Calculated properties

r2SCAN+D4 predicts that bismuth trichloride (Pnma, No. 62) (window: 120 400) has a Raman shift of the strongest line from 120 to 400 cm⁻¹ of 242 1/cm, a scattering efficiency S of the strongest band at Raman shifts from 120 to 400 cm⁻¹ of 1637.2 10⁻⁹ per cm and steradian, a total Raman scattering efficiency in the 120–400 cm⁻¹ range (excluding LO modes) of 3840.5 10⁻⁹ per cm and steradian, an area of the most intense Raman band in the 120–400 cm⁻¹ range as a percentage of the full-spectrum area of 36 % and a maximum phonon frequency ω_max at the Gamma point (no NAC) of 308 1/cm.
DFT (r2SCAN) predicts that Ba2 F2 Ge1 S3 (Pnma, No. 62) (window: 120 400) has a Raman shift of the strongest line from 120 to 400 cm⁻¹ of 289 1/cm, a scattering efficiency S of the strongest band at Raman shifts from 120 to 400 cm⁻¹ of 286.9 10⁻⁹ per cm and steradian, a total Raman scattering efficiency in the 120–400 cm⁻¹ range (excluding LO modes) of 764.3 10⁻⁹ per cm and steradian, an area of the most intense Raman band in the 120–400 cm⁻¹ range as a percentage of the full-spectrum area of 26 % and a maximum phonon frequency ω_max at the Gamma point (no NAC) of 466 1/cm.
DFT-PBEsol gives strontium metavanadate (C2/m, No. 12) (window: 120 400) a Raman shift of the strongest line from 120 to 400 cm⁻¹ of 144 1/cm, a scattering efficiency S of the strongest band at Raman shifts from 120 to 400 cm⁻¹ of 957.6 10⁻⁹ per cm and steradian, a total Raman scattering efficiency in the 120–400 cm⁻¹ range (excluding LO modes) of 1868.7 10⁻⁹ per cm and steradian, a contribution of the strongest Raman mode between 120 and 400 cm⁻¹ to the total peak area above 50 cm⁻¹ (without longitudinal optical modes) of 32 % and a maximum phonon frequency ω_max at the Gamma point (no NAC) of 993 1/cm.
DFT-PBEsol gives zinc cyanamide (P4_2/mmc, No. 131) (window: 120 400) a Raman shift of the strongest line from 120 to 400 cm⁻¹ of 155 1/cm, a scattering efficiency S of the strongest band at Raman shifts from 120 to 400 cm⁻¹ of 43.9 10⁻⁹ per cm and steradian, a total Raman scattering efficiency in the 120–400 cm⁻¹ range (excluding LO modes) of 44.5 10⁻⁹ per cm and steradian, a contribution of the strongest Raman mode between 120 and 400 cm⁻¹ to the total peak area above 50 cm⁻¹ (without longitudinal optical modes) of 7 % and a maximum phonon frequency ω_max at the Gamma point (no NAC) of 2249 1/cm.
DFT (r2SCAN) predicts that KTh2V3O12 (I41/a) (window: 120 400) (remark: with a line 83% as strong at 335 cm⁻¹) has a Raman shift of the strongest line from 120 to 400 cm⁻¹ of 346 1/cm.
DFT-PBEsol predicts that Cl1 F5 Rb1 Sb1 (Cmcm, No. 63) (window: 120 400) has a Raman shift of the strongest line from 120 to 400 cm⁻¹ of 362 1/cm, a scattering efficiency S of the strongest band at Raman shifts from 120 to 400 cm⁻¹ of 50.0 10⁻⁹ per cm and steradian, a total Raman scattering efficiency in the 120–400 cm⁻¹ range (excluding LO modes) of 104.0 10⁻⁹ per cm and steradian, an area of the most intense Raman band in the 120–400 cm⁻¹ range as a percentage of the full-spectrum area of 23 % and a maximum phonon frequency ω_max at the Gamma point (no NAC) of 623 1/cm.
r2SCAN+rVV10 predicts that mercury scandium chloride (HgScCl4) (P-1, No. 2) (window: 120 400) has a Raman shift of the strongest line from 120 to 400 cm⁻¹ of 159 1/cm, a scattering efficiency S of the strongest band at Raman shifts from 120 to 400 cm⁻¹ of 476.5 10⁻⁹ per cm and steradian, a total Raman scattering efficiency in the 120–400 cm⁻¹ range (excluding LO modes) of 1436.3 10⁻⁹ per cm and steradian, a contribution of the strongest Raman mode between 120 and 400 cm⁻¹ to the total peak area above 50 cm⁻¹ (without longitudinal optical modes) of 26 % and a maximum phonon frequency ω_max at the Gamma point (no NAC) of 340 1/cm.
r2SCAN+rVV10 predicts that Sb3AsO6 (P21) (window: 120 400) has a Raman shift of the strongest line from 120 to 400 cm⁻¹ of 368 1/cm, a scattering efficiency S of the strongest band at Raman shifts from 120 to 400 cm⁻¹ of 519.6 10⁻⁹ per cm and steradian, a total Raman scattering efficiency in the 120–400 cm⁻¹ range (excluding LO modes) of 1258.4 10⁻⁹ per cm and steradian, an area of the most intense Raman band in the 120–400 cm⁻¹ range as a percentage of the full-spectrum area of 21 % and a maximum phonon frequency ω_max at the Gamma point (no NAC) of 810 1/cm.